DFT results

Within r2SCAN+rVV10+SOC, an adatom of H on free-standing puckered monolayer SnSe (remark: such values missed their lab check) is found to have a transition level above valence band (+1/-1) of 0.64 eV, a transition level below conduction band (+1/-1) of 0.66 eV and a transition level relative to the vacuum level (+1/-1) of -4.00 eV.
An In atom (bonded to 5 O and 1 H; to 6 O without the defect; 1.92 Å from the defect) at an O vacancy holding one H (charge +1; as H on metal; the missing O was bonded to 1 In and 3 Ga; nearest metals Ga at 1.8 Å, In at 2.0 Å, Ga at 2.5 Å, Ga at 2.7 Å and Ga at 3.0 Å) in amorphous ternary oxide containing indium and gallium in a mole ratio of 1 to 1 was studied in LAK on r2SCAN geometries (remark: such values missed their lab check, which had only other elements; a learned potential made the glass), where its quadrupole coupling C_Q of ¹¹⁵In equals -252 MHz.